Computed values

Formula; Theory; Dopant drive-in distance [nm]; R_sh [Ω/sq]; Junction steepness [nm/decade]; Surface concentration of electrically active dopant [10¹⁹ cm⁻³]
diffused Si junction (initial layer: 45 nm, As 4×10²⁰/cm³, substrate doping: B 3×10¹⁷/cm³, anneal: 0.0015 s at 1250 °C, interstitial density ×5); VASP (LDA); 2.74; 122; 0.389; 27.0
Si:As (20 nm, 1×10²¹ cm⁻³) on Si:In (1×10¹⁸ cm⁻³) annealed 0.6 s at 1150 °C with interstitial ratio C_I/C_I* = 3; VASP (LDA); 12.2; 246; 1.24; 19.7
20 nm P-doped Si layer (1×10²¹ cm⁻³) on a substrate doped with B (1×10¹⁸ cm⁻³) after annealing at 1250 °C for 0.002 s; VASP (r2SCAN) with the Fermi model; 12.0; 193; 1.00; 33.8
heavily phosphorus-doped surface layer (4×10²⁰ cm⁻³, initially 20 nm deep) in silicon with 1×10¹⁸ cm⁻³ background indium after 0.008 s of diffusion at 1200 °C; VASP (LDA); 8.21; 230; 1.07; 33.3
20 nm of Si with 4×10²⁰ cm⁻³ As on 1×10¹⁷ cm⁻³ Ga, after 0.02 s at 1250 °C; our DFT code (PBEsol); 4.88; 280; 0.475; 22.2